DFT results

| Formula | Space group | Case | experimental value | Functional | Remark | Result |
|---|---|---|---|---|---|---|
| monoclinic TiZrHf2S8 | P2/m | +4.5% uniaxial strain along [010] | - | PET-OMat-S+D3(BJ) (machine-learned potential) | - | lowest zone-center optical phonon frequency (negative if imaginary) -84.94 cm^-1 |
| CdBr2 | - | atomically thin sheet, on the lattice of CdCl2 | - | LDA | - | theoretical minimum direct band gap 3.083 eV |
| TaNb2VO10 | P-4 | -2.4% biaxial strain in the (001) plane | - | PBEsol | doubtful | m_e* 1.20 mₑ |
| MoS2 | - | atomically thin sheet, +3.6% biaxial strain in its plane | - | PBE | - | average nearest-neighbor distance 2.442 angstrom; height difference Δz between the highest and lowest atoms 3.055 angstrom; d_min(Mo–first shell) 2.442 angstrom; longest Mo–neighbour distance in the first coordination sphere 2.442 angstrom |
| trigonal AlBN2 | P3m1 | - | - | HSE06@PBE | - | theoretical band gap 5.5 eV |
| trigonal ZnPbS2 | P3m1 | - | - | GLLB-SC | - | theoretical band gap 1.9 eV |
| rhombohedral Ag3Co | R-3m | - | - | EAM (force field) | - | G_H 42.02 GPa; Hill Young's modulus E_H 112.9 GPa; elastic stiffness coefficient c11 194.3 GPa; elastic stiffness coefficient c12 92.74 GPa; elastic stiffness coefficient c13 77.41 GPa; elastic stiffness coefficient c33 194.5 GPa |
| CdZnGeO4 | Imma | - | - | MACE-MPA-0 (machine-learned potential) | - | G_H 46.71 GPa; Hill Young's modulus E_H 127.3 GPa |
| trigonal Zn2Hg2S3Se | P3m1 | - | - | PBEsol | - | cell volume per atom 23 Å^3/atom |
| Se | C2/m | at 6 GPa | - | PBE | - | average band velocity magnitude at E_F 5.681 10⁵ m/s |
| orthorhombic V3HfN4 | Cmmm | on the lattice of HfTi3N4 | - | LDA | - | DOS near E_F (about ±0.2 eV) 0.809 states/eV per atom; spin polarization P close to the Fermi level 20.48 %; largest local spin magnetic moment μ_spin 0.463 μ_B |
| TiO2-II | - | +1.6% uniaxial strain along [001], other dimensions held | - | Buckingham (force field) | - | strain-induced change in total energy 2.991 meV atom⁻¹; σ (uniaxial, tension positive) 5.904 GPa |
| trigonal ordered Hg0.5Zn0.5Te | P3m1 | +1.5% uniaxial strain along [0001] | - | Stillinger-Weber (force field) | - | strain-induced change in total energy 1.099 meV atom⁻¹; σ (uniaxial, tension positive) 0.769 GPa |
| tetragonal TiHfSr2O6 | P4/mmm | +1.5% uniaxial strain along [110] | - | PBEsol | - | strain-induced change in total energy 2.645 meV atom⁻¹; σ (uniaxial, tension positive) 4.502 GPa |
| hexagonal TiN | P-6m2 | - | TiN (Fm-3m): bulk modulus 292 GPa | PET-OMat-S (machine-learned potential) | - | bulk modulus K 260 GPa |
| TiTa2Si6 | C222 | -3% uniaxial strain along [010], other dimensions held | - | PBE | - | DOS near E_F (about ±0.2 eV) 0.232 states/eV per atom; strain-induced change in total energy 16.07 meV atom⁻¹; σ (uniaxial, tension positive) -12.22 GPa |
| trigonal MoPtSe3Te | P3m1 | - | - | HSE06 | - | theoretical band gap 0.0 eV |
| cubic ordered InSb0.5As0.5 | F-43m | - | - | r2SCAN+D3(BJ) | doubtful: it includes the strain energy of another functional's geometry | relative energy vs. P-4m2 ordering 4.205 meV atom⁻¹ |
| spinel CdY2S4 | Fd-3m | +3% biaxial strain in the (001) plane | - | PBEsol | doubtful | static ε_r 15 |
| cubic GeNiSi | F-43m | +2% biaxial strain in the (001) plane | - | PBE | - | DOS near E_F (about ±0.2 eV) 0.354 states/eV per atom; average band velocity magnitude at E_F 7.414 10⁵ m/s; strain-induced change in total energy 5.411 meV atom⁻¹; mean biaxial stress (tension positive) 2.765 GPa |
| trigonal SnIn2CdO6 | P-3m1 | - | - | r2SCAN+D3(BJ) | - | cell volume per atom 13 Å^3/atom |
| tetragonal IrMoO6 | P4/mmm | at 20 GPa | - | PBEsol | - | DOS(E_F) 0.303 states/eV per atom |
| rhombohedral ordered PbS0.4Se0.6 | R-3m | +1.5% uniaxial strain along [11-20] | - | LDA | - | cell volume per atom 26 Å^3/atom |
| ZrGeSi2O8 | Imm2 | - | - | SevenNet-l3i5+D3(BJ) (machine-learned potential) | without LO-TO splitting | highest optical phonon frequency at Γ 902 cm^-1 |